DFT results

H at the coincidence interface of Al(111) with Al2-terminated α-Al2O3(0001), most stable interstitial site, one solute atom per 0.83 nm², matched at 3:1 surface cells, rotated by 30°, Al2O3 strained by 2.8% and 2.8% by r2SCAN (remark: not checked against measurements; an idealized interface, with no sites tried inside the Al2O3; the interface's composition is only metastable) => E_seg relative to an interstitial site in bulk Al (negative if bound) -0.73 eV
H at the Σ3 (112)[1-10] symmetric tilt grain boundary in fcc Al, one solute atom per 0.78 nm² by PBEsol (remark: the same calculation in r2SCAN missed its lab check) => segregation energy at the most stable site, relative to an interstitial site in bulk Al (negative = favorable segregation) -0.25 eV